Formula	Symmetry	Case	Method	Remark	Result	measured
Ti3Fe2Ga3	P-62m	-	r2SCAN with spin–orbit coupling	-	Ti orbital moment for magnetization along the c axis -0.014 μ_B; Fe orbital moment for magnetization along the c axis 0.057 μ_B; Ti orbital moment for magnetization along the a axis -0.012 μ_B; Fe orbital moment for magnetization along the a axis 0.050 μ_B	-
SrB12H12	P31c	electrons	r2SCAN with spin–orbit coupling	-	maximum power factor divided by relaxation time at 300 K 11 ×10¹⁰ W/(m K² s)	-
Cu₂CdSiTe₄(001) (I4̄2m)/PbS(100) (Fm3̄m)	-	-	r2SCAN+rVV10 with HSE06 band edges	this method missed its lab check	E_c(film) - E_c(substrate) 1.14 eV	-
IrPtCu₂	#166	Mössbauer signal from 193Ir nuclei	r2SCAN	-	quadrupole splitting (QS) at the Ir site 0.82 mm/s; electric field gradient V_zz at Ir 5.32 ×10²¹ V/m²; EFG asymmetry parameter η at the Ir site 0.00	-
a-Zr₂Al₂O₇	-	Coᵢ	HSE06	this method failed its lab check; a learned potential made the glass; the carrier often lies away from the defect	site-to-site standard deviation of the ε(+4/+3) transition level relative to the valence band maximum 0.39 eV; site-to-site standard deviation of the ε(+4/+2) transition level relative to the valence band maximum 0.15 eV	-
La₂Y₃Au₂	#12	-	r2SCAN	-	abs(C_Q) for Au 323 MHz; highest zero-field quadrupole resonance frequency of the Au nuclei 169 MHz	-
Al₄C₃(0001) (R3̄m)/Bi₂O₂Te(112) (I4/mmm)	-	-	r2SCAN+rVV10 with HSE06 band edges	-	E_c(film) - E_c(substrate) 1.67 eV	-
LiRuO₄	#63	-	r2SCAN	-	magnon stiffness constant D 180 meV Å²; exchange stiffness constant A_ex 0.94 pJ/m	-
Y7Au3	P63mc	-	r2SCAN	-	electric field gradient V_zz at Au 38.9 ×10²¹ V/m²; EFG asymmetry parameter η at the Au site 0.36; abs(C_Q) for Au 515 MHz; highest zero-field quadrupole resonance frequency of the Au nuclei 263 MHz	-
Pd₂CuAu₃In₃	#189	-	r2SCAN	-	abs(C_Q) for Au 49.8 MHz; highest zero-field quadrupole resonance frequency of the Au nuclei 24.9 MHz	-
Ni₂Rh₉Ir	#123	-	r2SCAN	-	abs(C_Q) for Ir 21.2 MHz; highest zero-field quadrupole resonance frequency of the Ir nuclei 10.6 MHz	-
TaSe₄Cl₆	#2	-	HSE06	-	computed energy gap including spin-orbit interaction 1.09 eV	-
Ba2IrGa	R3m	-	r2SCAN+rVV10	-	total DOS at the Fermi energy calculated with SOC 0.89 per eV per atom	-
SrLaAuTeSe₂	#63	-	r2SCAN+rVV10	-	electric field gradient V_zz at Au 7.44 ×10²¹ V/m²; EFG asymmetry parameter η at the Au site 0.55; abs(C_Q) for Au 98.5 MHz; highest zero-field quadrupole resonance frequency of the Au nuclei 51.6 MHz	-
LaPdPt₄	#216	-	r2SCAN	-	electric field gradient V_zz at Pt -20.6 ×10²¹ V/m²; EFG asymmetry parameter η at the Pt site 0.00	-
Fe₅Ge₃	#15	-	r2SCAN with spin–orbit coupling	-	MCA constant 0.23 MJ/m³; magnetocrystalline anisotropy (MCA) 0.030 meV per magnetic atom; μ₀H_K 0.42 T; magnetic hardness parameter κ 0.39; upper bound on (BH)_max 319 kJ/m³	Fe5Ge3 (hexagonal, P63/mmc): magnetic anisotropy constant -0.5 MJ/m³ (298 K, K1)
MnGa₂AsO₈	#65	-	HSE06	-	computed E_gap 0.10 eV	-
InGeTaO₆	#163	hole carriers	HSE06 with spin–orbit coupling	-	maximum power factor divided by relaxation time at 900 K 38 ×10¹⁰ W/(m K² s)	-
BaCaMnS₃	#62	-	r2SCAN	-	slowest spin-wave velocity v_sw 0.72 km/s	-
CrNiRhIr	Pmm2	-	r2SCAN	-	abs(C_Q) for Ir 204 MHz; highest zero-field quadrupole resonance frequency of the Ir nuclei 103 MHz	-
Cu₂AuSbS₄	#121	conduction electrons	HSE06 with spin–orbit coupling	-	maximum S²σ/τ at 300 K for abs(S) ≥ 100 μV/K 1.0 ×10¹⁰ W/(m K² s); maximum S²σ/τ at 600 K for abs(S) ≥ 100 μV/K 12 ×10¹⁰ W/(m K² s)	-
ZnInGaO₄	#160	W(Ga), in the growth that favours it most	r2SCAN with HSE06 band edges	further charges may be stable	formation energy at the VBM for charge state +3 -5.69 eV; formation energy at the VBM for charge state +2 -3.42 eV	-
CuMgVO₄	#63	Mo(V), in the growth that favours it most	r2SCAN with HSE06 band edges	further charges may be stable	defect formation enthalpy with the Fermi energy at midgap 1.21 eV	-
MgTe₂O₅	#60	Mgᵢ	r2SCAN with HSE06 band edges	further charges may be stable	ZPL for capture of a valence-band hole (initial charge state +1) 1.93 eV	-